Calculated properties

## VPt4 in C2/m
HSE results
computed band gap: 0.00 eV

## AgSbTe2 in Amm2
DFT-LDA results
density of states within about 0.2 eV of the Fermi level: 0.432 states/eV per atom
mean Fermi velocity: 6.589 10⁵ m/s

## Ba3W2O9 in R-3m, at 3 GPa
r²SCAN results
computed band gap: 3.16 eV

## Co2TaSi2 in I4/mmm, (100) plane strained biaxially by -2.4%
PET-OMat-S (machine-learned potential) results
volume: 12.5 Å³ per atom

## Pb3ZnSe2Te2 in R-3m
GFN1-xTB (tight binding) results
lowest optical phonon at the zone centre (negative if imaginary): -29.29 cm⁻¹

## Co2BiAsS2 in P2_1
r²SCAN results
energy of formation: -0.30 eV per atom

## Ir4Mn in C2/m, pressure: 4 GPa
PBEsol+DMFT results
largest lasting moment of a d shell in the paramagnet: 2.222 μB
largest instantaneous moment of a d shell: 2.856 μB

## ZnIn4P4Se in R3m
GGA-PBEsol results
computed smallest direct gap: 0.509 eV